With GGA-PBE, we obtain for CdMgTe2 (Pmmm) (on the lattice of CdMnTe2) a theoretical band gap of 0.00 eV.